First-principles data

[LDA] CsSe₃Te (P2₁/c, No. 14), (001)-oriented surface, 19.6 Å thick layer: ionization potential = 4.07 eV
[r2SCAN+rVV10] BaIr2B2 (I4/mmm), neutral B vacancy, 25-atom cell: density of states within about 0.4 eV of the Fermi level = 0.371 states/eV per atom
[r2SCAN+rVV10] Mn₂NPY (Cmcm, No. 63), (100)-oriented surface, 3.6 Å thick layer: work function = 3.85 eV
[LDA] AsGa₈P₇ (Fmm2, No. 42), neutral arsenic-on-gallium antisite defect (site 4 of 4), vs. pure elements, 32 atoms/cell (remark: doubtful: it includes the strain energy of another functional's geometry): defect formation energy = 2.37 eV
[HSE06] Au₃Cu₂Mg₂ (I4mm, No. 107) (remark: doubtful: it includes the strain energy of another functional's geometry): energy of mixing from Au3Mg4 and Au3Cu4 in the I4/mmm structure = -44.62 meV/atom
[optPBE-vdW] BiCa₂S (R3̄m, No. 166), (112̄0)-oriented surface, 4.0 Å thick layer (remark: doubtful: it includes the strain energy of another functional's geometry): surface energy = 0.69 J/m²
[HSE06] Co₂Ga₄Zr₃ (P6̄, No. 174), neutral gallium-on-cobalt antisite defect (next to 3 Ga and 6 Zr), 27-atom supercell: density of states within about 0.4 eV of the Fermi level = 0.281 states/eV per atom
[HSE06] AsCrHf (P31m, No. 157), molybdenum replacing chromium, site fraction 1/9: substitution energy = -1.13 eV
[vdW-DF2] LiUO3 (R3c), Na substituting for Li, 1 in 8 (remark: doubtful: it includes the strain energy of another functional's geometry): substitution energy = 0.66 eV
[ωB97X] TiRuAl2 (F-43m): calculated widest gap near the Fermi level = 5.109 eV, calculated gap between filled and empty levels = 5.109 eV
[EV93] Ba₆N₆ORu₂ (R3̄, No. 148): density of states within about 0.4 eV of the Fermi level = 0.378 states/eV per atom, spin polarisation near the Fermi level = 50.37 %, largest spin moment on one atom = 0.708 μB
[PET-MAD-S 1.6 (machine-learned potential)] Al₃GaHg₂Se₄ (Cm, No. 8): volume = 27.8 Å³ per atom
[r2SCAN] SrZnSb2 (I4/mmm), neutral Zn-on-Sb antisite (8-fold site), 40-atom cell, from the pure elements: defect formation energy = 0.66 eV
[r2SCAN] U2SbN2 (P-3m1), (11-20) surface, 3.8 Å film: surface energy = 1.10 J/m²
[MACE-MPA-0 (machine-learned potential)] Ag₂Bi₂LiRb₃ (Pm, No. 6) (remark: doubtful: it relaxed to a cell whose proportions differ from the given one's by over 8%): volume = 37.3 Å³ per atom
[r2SCAN] P₂S₄Sc₈SeTe (C2/m, No. 12): density = 4.032 g/cm³, mean distance to the nearest neighbour = 2.640 Å, lattice constant a = 13.14 Å, lattice constant b = 7.591 Å, lattice constant c = 7.623 Å, β of the conventional cell = 125.0 °
[PET-OMat-S (machine-learned potential)] V4CuTe8 (F-43m), (001) surface, 16.1 Å film: surface energy = 0.30 J/m²
[HSE06] L12 Rh₃Ta, rhenium replacing tantalum, site fraction 1/8: density of states within about 0.4 eV of the Fermi level = 0.409 states/eV per atom
[HISS] AgInTe2 (I-42d): calculated widest gap near the Fermi level = 1.261 eV, calculated gap between filled and empty levels = 1.261 eV [experiment: band gap = 1.0 eV (approximate)]
[PBEsol] F₆MnRb₂V (Fm3̄m, No. 225), zirconium replacing vanadium, site fraction 1/4 (remark: doubtful: two programs disagree under PBEsol): substitution energy = 0.06 eV
[r2SCAN+SOC] C₅NbTa₄ (I4/m, No. 87), (001)-oriented surface, 4.4 Å thick layer (remark: doubtful): density of states within about 0.2 eV of the Fermi level = 0.321 states/eV per atom
[r2SCAN] In3AsSSe2 (Pmn21), Sb substituting for As, 1 in 4: substitution energy = 0.58 eV
[HSE06] Hg₄MgTe₅ (Cm, No. 8), neutral tellurium-site vacancy (site 2 of 5), 30-atom supercell: calculated widest gap near the Fermi level = 1.090 eV, calculated gap between filled and empty levels = 1.090 eV
[PBEsol+DMFT] Mn4CuAl5 (P4/mmm), (110) surface, 3.9 Å film: largest lasting moment of a d shell in the paramagnet = 2.963 μB, largest instantaneous moment of a d shell = 3.240 μB
[r2SCAN] InN₄Sc₂Y (P2/m, No. 10): volume = 12.6 Å³ per atom
[HSE12s] PtAl3 (Pnma), (110) surface, 7.6 Å film: work function = 4.21 eV
[PBEsol] Ba2PdPH (P21/m) (remark: without LO-TO splitting): top optical phonon = 1376 cm⁻¹
[PET-OMat-S (machine-learned potential)] Au₃Pd₂Sn₂ (C2/m, No. 12): volume = 18.7 Å³ per atom
[r2SCAN+rVV10] xifengite (Fe₅Si₃), platinum replacing iron (15-fold site), site fraction 1/20: density of states within about 0.4 eV of the Fermi level = 0.610 states/eV per atom, spin polarisation near the Fermi level = -56.19 %, net spin moment of the cell = 35.52 μB, largest spin moment on one atom = 2.360 μB
[HSE12] Hf₃SSe₂Te₃, neutral selenium-on-sulfur antisite defect in a sheet, 36-atom supercell: calculated widest gap near the Fermi level = 0.295 eV, calculated gap between filled and empty levels = 0.295 eV
[r2SCAN+SOC] Ag₂Al₉Ca₃ (C2/m, No. 12), germanium replacing aluminum (8-fold site), site fraction 1/18 (remark: doubtful: it includes the strain energy of another functional's geometry): substitution energy = 0.26 eV
[HSE06] SrLaPt2As2 (P-3m1): density of states within about 0.2 eV of the Fermi level = 0.176 states/eV per atom